Cu2Al2Se3S (C2) by r2SCAN => V_zz at the Cu nucleus -1.40 ×10²¹ V/m², EFG asymmetry (Cu) 0.80, modulus of the copper nuclear quadrupole coupling e²Qq/h 7.44 MHz, frequency of the uppermost Cu NQR line 4.10 MHz, V_zz at the Al nucleus -0.29 ×10²¹ V/m², EFG asymmetry (Al) 0.23
K3HBr2 (P-3m1, No. 164) by r2SCAN+rVV10 => V_zz at the H nucleus -0.027 ×10²¹ V/m², EFG asymmetry (H) 0.00, modulus of the hydrogen nuclear quadrupole coupling e²Qq/h 0.0019 MHz, frequency of the uppermost H NQR line 0.0014 MHz, V_zz at the Br nucleus 2.39 ×10²¹ V/m², EFG asymmetry (Br) 0.00
Ag4SiSe4 (Cm) by HSE06 => calculated direct band gap 1.41 eV, calculated band gap in the presence of spin-orbit coupling 0.95 eV
cerium palladium iodide CePdI6 (P-31m, No. 162) by r2SCAN+rVV10 => number of 5d electrons per cerium atom in filled states 2.2, number of 4f electrons per cerium atom in filled states 1.1, centroid of the occupied Ce 4f PDOS (E_VBM = 0) -0.95 eV, number of 4d electrons per palladium atom in filled states 9.0, centroid of the occupied Pd 4d PDOS (E_VBM = 0) -2.83 eV, number of 5p electrons per iodine atom in filled states 5.1
CsCeCuS3 (Cmcm) by r2SCAN+rVV10 => number of 5p electrons per cesium atom in filled states 6.0, centroid of the occupied Cs 5p PDOS (E_VBM = 0) -7.97 eV, number of 5d electrons per cerium atom in filled states 2.2, number of 4f electrons per cerium atom in filled states 1.0, centroid of the occupied Ce 4f PDOS (E_VBM = 0) -0.96 eV, number of 3d electrons per copper atom in filled states 9.7
LiUO2(AsO4)·4H2O (P4/n, No. 85) by HSE06 => calculated band gap 5.0 eV
Sc-Co-Al compound Sc3Co2Al (P4/mmm, No. 123) by r2SCAN => dip position in the reflection spectrum 720 nm, dip reflectivity R_dip 44 %
Ba-La-In compound BaLaIn (P4/nmm, No. 129) by r2SCAN => density of states at the Fermi energy 0.80 per eV per atom